Computed values

CdI2-type magnesium bromide
functional: PBE+D3(BJ)
incompressibility: 20 GPa

In2Ga2P3Sb (Cm)
functional: PET-OMat-S (machine-learned potential)
incompressibility: 56 GPa

V4GaTe8 (F-43m)
functional: SevenNet-0 (machine-learned potential)
incompressibility: 14 GPa

beta-Mg3As2 (P-3m1)
functional: LAK
incompressibility: 58 GPa

TiWAl2 (Cmmm)
functional: EAM (force field)
incompressibility: 117 GPa

HfIr2 (Fd-3m)
functional: PET-OMat-S (machine-learned potential)
incompressibility: 249 GPa

InSb-IV (Cmcm)
functional: DFT-LDA
incompressibility: 35 GPa
experiment: InSb (F-43m): bulk modulus 46.6 GPa (293 K)

NiAuSn8 (C222)
functional: SevenNet-l3i5 (machine-learned potential)
incompressibility: 46 GPa